We ran MACE-MPA-0 (machine-learned potential) on Ga substituting for Al in CaAl2B2O7 in R32 (1 in 8) and found that its substitution energy is 3.02 eV.
We ran hybrid DFT (HSE06) on the (100) surface of InP in P42/mnm (17.9 Å film) and found that its surface formation energy is 0.45 J/m2. As measured, InP (F-43m) has a surface energy of 0.86 J/m² (single crystal, (110) face, indentation bend fracture).
We ran WC on the (001) surface of TlI3 in Pnma (9.6 Å film) and found that its ionisation energy is 5.89 eV.
When a substitutional cadmium impurity at the yttrium site (CdY) in delafossite YCuO2 in R-3m (1 in 7) is calculated with LDA+U, the total spin magnetic moment of the cell is 1 μ_B and the largest on-site spin moment is 0.153 μ_B.
When W4B3(010) in C2/m (7.7 Å film) is calculated with DFT (r2SCAN), the surface formation energy is 3.62 J/m2.
When Bi substituting for Te in HfSnS2Te2 in Imma (1 in 8) is calculated with PET-OMAD-S (machine-learned potential), the substitution energy is 0.70 eV.
We ran DFT (PBEsol) on neutral gold on the indium site (AuIn) (site 2 of 2) in Au12AgIn3 in Amm2 (32-atom cell, from the pure elements) and found that its ΔEf is 0.54 eV.
When the (100) surface of ScGa in Cmcm (15.8 Å film) is calculated with DFT (PBEsol), the E_vac − EF is 3.63 eV.
When a substitutional silicon impurity at the carbon site (SiC) (site 3 of 3) in TaNbW2C3 in R3m (1 in 12) is calculated with rev-vdW-DF2, the density of states within about 0.4 eV of the Fermi energy is 0.440 states/eV per atom.
We ran HSE12s on Cr3N(11-20) in P6322 (11.5 Å film) and found that its E_vac − EF is 3.59 eV.
When Ni substituting for Cu in La2Rh3CuAl4 in P-4m2 (1 in 4) is calculated with DFT (r2SCAN), the density of states within about 0.4 eV of the Fermi energy is 0.686 states/eV per atom.
We ran rev-vdW-DF2 on TaPt2Se5Te in Cm and found that its density of states within about 0.4 eV of the Fermi energy is 0.302 states/eV per atom.
When Mg3Rh3Ge in R-3m is calculated with vdW-DF-cx, the density of states within about 0.4 eV of the Fermi energy is 0.226 states/eV per atom.
When the (11-20) surface of Sr2AuN in R3m (3.8 Å film) is calculated with DFT (r2SCAN), the mean nearest-neighbour (NN) spacing is 2.574 Å, the slab thickness between the outermost nuclei is 2.383 Å and the minimum nearest-neighbour distance is 2.373 Å.
We ran DFT-LDA on the (010) surface of Ir3B2 in Fdd2 (12.0 Å film) and found that its E_vac − EF is 5.48 eV.
When the (11-20) surface of V3Ru3Ga2 in R3m (6.3 Å film) is calculated with DFT (r2SCAN), the mean nearest-neighbour (NN) spacing is 2.482 Å, the slab thickness between the outermost nuclei is 4.906 Å and the minimum nearest-neighbour distance is 2.439 Å.
We ran r2SCAN+rVV10 on a substitutional tungsten impurity at the germanium site (WGe) in D019 Mn3Ge (1 in 6) and found that its density of states within about 0.4 eV of the Fermi energy is 0.710 states/eV per atom, its spin polarization P close to the Fermi level is -28.94 %, its total spin magnetic moment of the cell is 60.88 μ_B and its largest on-site spin moment is 3.604 μ_B.
We ran DFT (PBEsol) on a substitutional manganese impurity at the magnesium site (MnMg) in MgNiN in P42/mmc (1 in 8) and found that its substitution energy is 1.25 eV.
When KGaH2(001) in Cmcm (13.5 Å film) is calculated with hybrid DFT (HSE06), the computed direct band gap is 0.565 eV.
We ran DFT-LDA on a two-dimensional crystal of TaMoS2Te2 in Pm (2 layers) and found that its computed band gap Eg is 0.00 eV.
When a neutral Ir vacancy in TaIrRh in P63/mmc (36-atom cell, from the pure elements) is calculated with r2SCAN+SOC, the ΔEf is 2.55 eV.
When a (110) slab of Nb4W3Mo4 (about 9 Å thick (on the ordered crystal's own axes), with Co for the outermost W) is calculated with DFT-LDA (remark: doubtful), the E_vac − EF is 4.00 eV.
When HfNb4N5(100) in I4/m (10.5 Å film) is calculated with DFT (r2SCAN), the density of states within about 0.2 eV of the Fermi energy is 0.355 states/eV per atom.
When the (010) surface of InNbO4 in P2/c (17.4 Å film) is calculated with HSE03, the conduction band minimum below the vacuum level is 3.23 eV.
We ran r2SCAN+SOC on Sc4Pd2AuGa(10-10) in R-3m (5.4 Å film) (remark: doubtful: it includes the strain energy of another functional's geometry) and found that its surface formation energy is 1.42 J/m2.
When Mo4Ru5Rh3Co4 in Fmm2 is calculated with DFT (PBEsol), the heat of formation is -0.06 eV/atom.
When a substitutional hydrogen impurity at the oxygen site (HO) (site 5 of 8) in BaHf2O5 in C2/m (1 in 30) is calculated with r2SCAN+D3(BJ)-ATM (remark: doubtful: it includes the strain energy of another functional's geometry), the substitution energy is 5.79 eV.
When neutral palladium on the zinc site (PdZn) in BaPdZnAl in R3m (32-atom cell) is calculated with MS1, the density of states within about 0.4 eV of the Fermi energy is 0.613 states/eV per atom.
We ran mBEEF on CuSiO3 in Pmma (remark: not the ground state) and found that its largest on-site spin moment is 0.717 μ_B.
When the (100) surface of Ti6CoCu in I4/mmm (8.4 Å film) is calculated with N12 (remark: doubtful: it includes the strain energy of another functional's geometry), the surface formation energy is 2.03 J/m2.
When the (010) surface of FeCo6Ga5 in Cmmm (18.1 Å film) is calculated with DFT (r2SCAN) (remark: doubtful), the E_vac − EF is 4.66 eV.
When MgSc2Hf(110) in P4/mmm (6.8 Å film) is calculated with WC (remark: doubtful: it includes the strain energy of another functional's geometry), the surface formation energy is 1.43 J/m2.